Calculated properties

When tetragonal CuAl2 intermetallic (No. 139) (+2.4% (001) biaxial strain) is calculated with EAM (force field), the energy relative to the unstrained cell is 8.320 meV/atom and the mean in-plane stress, positive in tension is 4.124 GPa.
We ran rigid-ion Morse (force field) on a two-dimensional crystal of ordered Sn0.5Ge0.5O2 (uniaxial strain of +1.6% parallel to the shortest primitive vector) and found that its energy relative to the unstrained cell is 3.045 meV/atom and its uniaxial stress, positive in tension is 2.187 N/m.
We ran PET-OMat-S (machine-learned potential) on orthorhombic CdMgHF3 (No. 63) (biaxially strained by +1.5% in the (001) plane, cell otherwise fixed) and found that its energy relative to the unstrained cell is 2.643 meV/atom and its mean in-plane stress, positive in tension is 2.096 GPa.
We ran PW91 on tetragonal barium zirconium lead oxide (Ba2ZrPbO6) (No. 123) (-3% axial strain in the [001] direction) and found that its energy relative to the unstrained cell is 10.21 meV/atom and its uniaxial stress, positive in tension is -7.165 GPa.
We ran PET-OMAD-S (machine-learned potential) on monoclinic magnesium aluminum nitride (Mg3Al2N4) (No. 15) (+1.2% axial strain in the [100] direction) and found that its energy relative to the unstrained cell is 0.572 meV/atom and its uniaxial stress, positive in tension is 1.380 GPa.
When Ge7Si (P3m1) (-2.25% uniaxial strain along [11-20]) is calculated with DFT-LDA, the energy relative to the unstrained cell is 5.269 meV/atom and the uniaxial stress, positive in tension is -3.512 GPa.
When tetragonal sodium lanthanum titanium oxide (NaLaTi2O6) (No. 123) (sheared by +1.8% between the [100] and [001] axes) is calculated with DFT (PBE), the energy relative to the unstrained cell is 0.983 meV/atom and the shear stress is 1.462 GPa.
When GaAl3As4 (Cm) (+4.5% shear strain between [001] and [010]) is calculated with PET-MAD-S 1.6 (machine-learned potential), the energy relative to the unstrained cell is 5.682 meV/atom and the shear stress is 1.827 GPa.
We ran PET-OMAD-S (machine-learned potential) on wurtzite ZnS (under uniaxial strain of +3% in the [1-100] direction, other dimensions fixed) and found that its energy relative to the unstrained cell is 6.376 meV/atom and its uniaxial stress, positive in tension is 3.512 GPa.
When trigonal ScGe2InTe5 (No. 156) (+1% (0001) biaxial strain) is calculated with DFT (PBE) (remark: doubtful: it includes the strain energy of another functional's geometry), the energy relative to the unstrained cell is 3.165 meV/atom.
We ran PBE+D3(BJ) on trigonal Bi5AsSe3Te3 (No. 156) (+3% (0001) biaxial strain) and found that its energy relative to the unstrained cell is 11.49 meV/atom and its mean in-plane stress, positive in tension is 2.068 GPa.
When Zn2SnGeO6 (R3) (+1.5% biaxial strain in the (0001) plane, other dimensions held) is calculated with DFT (PBE), the energy relative to the unstrained cell is 6.768 meV/atom and the mean in-plane stress, positive in tension is 6.457 GPa.
We ran r2SCAN meta-GGA on monoclinic Si2GeP4 (No. 11) (+4.5% axial strain in the [001] direction) and found that its energy relative to the unstrained cell is 9.818 meV/atom and its uniaxial stress, positive in tension is 3.287 GPa.
When trigonal GaAl2 intermetallic (No. 164) (+2.4% (0001) biaxial strain) is calculated with DFT (PBEsol) (remark: doubtful), the energy relative to the unstrained cell is 5.070 meV/atom.
We ran MACE-MPA-0+D3(BJ) (machine-learned potential) on MgZnO2 (Pmma) (-2% biaxial strain in the (100) plane) and found that its energy relative to the unstrained cell is 8.271 meV/atom and its mean in-plane stress, positive in tension is -6.188 GPa.
When marcasite-type RuSb2 (-0.75% (100) biaxial strain) is calculated with DFT (PBEsol), the energy relative to the unstrained cell is 1.804 meV/atom and the mean in-plane stress, positive in tension is -1.803 GPa.